| crystal | space group | method | remark | result |
|---|---|---|---|---|
| tetragonal ZnSiAs₂(101) on a monoclinic Ga₂O₃(100) substrate | - | r2SCAN+rVV10 | - | work of separation 0.387 J/m2; shortest interatomic distance across the interface 1.98 Å; interface dipole potential step ΔV -0.150 eV |
| Im-3m Ta(110) on R-3m AgScO2(11-20), fit 4 | - | r2SCAN+rVV10 | this method failed a lab check: work of separation | work of separation 3.06 J/m2 |
| monoclinic MoO₂(101̄) on a fcc Al(100) substrate, coincidence cell 4 | - | r2SCAN+rVV10 | - | work of separation 2.68 J/m2; shortest interatomic distance across the interface 1.77 Å; work function of the film minus that of the substrate 0.544 eV |
| hexagonal TaB₂(0001) on a cubic ZnSe(110) substrate | - | r2SCAN+rVV10 | this method failed a lab check: work of separation | work of separation 2.34 J/m2 |
| rhombohedral Al₂O₃(011̄2) on an orthorhombic AlGaN₂(010) [wurtzite (10-10)] substrate | - | r2SCAN+rVV10 | - | work of separation 1.26 J/m2; shortest interatomic distance across the interface 1.94 Å; interface dipole potential step ΔV -0.154 eV |
| hexagonal Zr₅Si₃(101̄0) deposited on tetragonal HgCdTe₂(100) [zincblende (110)] | - | r2SCAN+rVV10 with HSE06 band edges | this method failed a lab check: a barrier's change between two metals on one substrate | ΦBn -0.379 eV; ΦBp 0.811 eV |
| cubic RuAl(110) on a rhombohedral NaInS₂(101̄4) substrate, coincidence cell 2 | - | r2SCAN+rVV10 | - | shortest interatomic distance across the interface 2.37 Å; interface dipole potential step ΔV 1.49 eV |
| hexagonal YGa₂(0001) on a cubic CoSi₂(111) substrate | - | r2SCAN+rVV10 | - | work of separation 2.77 J/m2; shortest interatomic distance across the interface 2.76 Å; work function of the film minus that of the substrate -1.95 eV |
| C2/m CoGe(001) on Fd-3m C(110), fit 3 | - | r2SCAN+rVV10 | - | shortest interatomic distance across the interface 1.95 Å |
| tetragonal Pb₂ZrTiO₆(110) [perovskite (100)] on a rhombohedral KYS₂(101̄4) substrate | - | r2SCAN+rVV10 | - | work of separation 1.57 J/m2; shortest interatomic distance across the interface 2.40 Å; interface dipole potential step ΔV -0.334 eV |
| Pt(111) bonded to thortveitite-structured Y₂Si₂O₇(110) | - | r2SCAN+rVV10 | this method failed a lab check: a work of adhesion's change between two substrates | work of separation 1.11 J/m2; adhesion energy Wad (capped at twice the metal's surface energy) 1.11 J/m2; equilibrium wetting angle θeq 118 ° |
| I41/amd Sn(101) on C2/m Sc2Si2O7(110) | - | r2SCAN+rVV10 | this method failed a lab check: work of separation | work of separation 0.408 J/m2 |
| Pnma PtGe(011) on Cmc21 Si2N2O(100) | - | r2SCAN+rVV10 | - | shortest interatomic distance across the interface 1.79 Å |
| La₀.₅Y₀.₅ScO₃/CaHf₀.₅Ge₀.₅O₃ interface on a (001) SrTiO₃ substrate | - | a dielectric-dependent hybrid + spin-orbit coupling | - | hole barrier from the first layer into the second layer 0.747 eV; theoretical bandgap of the first layer 6.37 eV; theoretical bandgap of the second layer 6.90 eV |
| tetragonal AlGaAs₂(100) [zincblende (110)]/cubic GeTe(100) junction | - | r2SCAN+rVV10 with HSE06 band edges | - | hole barrier from the film into the substrate -0.883 eV; electron barrier from the substrate into the film 0.585 eV |
| Fd-3m ZrMo2(111) on Fm-3m ZrO2(111) | - | r2SCAN+rVV10 with HSE06 band edges | this method failed a lab check: a barrier's change between two metals on one substrate | ΦBn 0.834 eV; ΦBp 4.16 eV |
| cubic W₃Al | #223 | r2SCAN | - | theoretical VBM–CBM gap 0.0 eV |
| hexagonal ZnS(101̄0) [4H polytype] on a wurtz-kesterite Ag₂ZnSiS₄(010) substrate | - | r2SCAN+rVV10 | - | work of separation 0.555 J/m2; shortest interatomic distance across the interface 2.34 Å; interface dipole potential step ΔV 0.0122 eV |
| tetragonal Sn(110) on a β-YSF(101̄0) substrate, coincidence cell 3 | - | r2SCAN+rVV10 | - | shortest interatomic distance across the interface 2.76 Å; interface dipole potential step ΔV 0.0509 eV |
| Au₃Hf gate on a-Al₂O₃ | - | r2SCAN | a learned potential made the glass; this method failed a lab check: effective work function on HfO₂ | EWF 4.36 eV |
| 1L-PtSTe/1L-WSeTe | - | HSE06 with r2SCAN's spin-orbit shift | - | theoretical bandgap of the bottom layer 1.49 eV; theoretical bandgap of the top layer 1.23 eV |
| KNb₀.₅Sb₀.₅O₃/CaZrO₃ interface on a (001) CaZrO₃ substrate | - | a dielectric-dependent hybrid + spin-orbit coupling | - | hole barrier from the first layer into the second layer 0.0626 eV; theoretical bandgap of the first layer 4.33 eV; theoretical bandgap of the second layer 6.16 eV |
| 1L-MgI₂/1L-GeSe | - | r2SCAN+rVV10 | - | interlayer binding energy per unit area 13.2 meV Å⁻²; interlayer spacing 3.59 Å; potential step due to the interface dipole -0.156 eV |
| orthorhombic TiSi(110) deposited on cubic InP(110) | - | r2SCAN+rVV10 with HSE06 band edges | this method failed a lab check: a barrier's change between two metals on one substrate | ΦBn 0.494 eV; ΦBp 0.888 eV |